Computed values

DFT (r2SCAN) run on In2GaAl2Sb5 in Imm2 finished: electron band mass = 0.05 mₑ
TASK run on Rb2PdOSe in Imm2 finished: electron band mass = 1.15 mₑ
r2SCAN-L run on Ba2SnS4 in Ama2 finished: electron band mass = 0.60 mₑ
TASK run on Rb4Au4Se3S in Imm2 finished: electron band mass = 0.45 mₑ
DFT (r2SCAN) run on SnGeSi2O8 in Cmmm finished: electron band mass = 0.33 mₑ
DFT (PBEsol) run on In2AlGaSe4 in Cm finished: electron band mass = 0.24 mₑ
vdW-DF-C09 run on B4N3P in Cm finished: electron band mass = 0.36 mₑ
HISS run on HgMn3S2Te2 in Cm finished: electron band mass = 0.21 mₑ
HISS run on MgGa2GeN4 in Pmm2 finished: electron band mass = 0.26 mₑ
DFT (PBEsol) run on MgZn2WO6 in R3 finished: electron band mass = 1.30 mₑ
SOGGA run on KLiO in F-43m finished: electron band mass = 0.45 mₑ
MGGAC run on Cu2HgSiSe2Te2 in C2 finished: electron band mass = 0.14 mₑ
DFT (LDA) run on Cd2MgZn3Te6 in P1 finished: electron band mass = 0.08 mₑ
DFT (r2SCAN) run on LiCu3TiTe4 in P-43m finished: electron band mass = 1.76 mₑ
DFT (PBEsol) run on ScGa4N5 in I-4m2 finished: electron band mass = 0.21 mₑ
M06-SX run on Cs2SrZnI2Br4 in I4/mmm finished: electron band mass = 0.30 mₑ